First-principles data

Within r2SCAN, the (100) facet of Pb2 Se1 Te1 (#141) (thickness t = 12.6 Å) is found to have an ionization energy of 4.66 eV. Cd1 Ge2 Li4 S8 Zn1 (#38) was studied in PBEsol (remark: doubtful: it relaxed to a cell whose proportions differ from the given one's by over 8%), where its hole mass (harmonic mean over directions) equals 1.450 m_e and its energy of mixing from Li2CdGeS4 and Li2ZnGeS4 in the I-42m structure equals 4.541 meV/atom.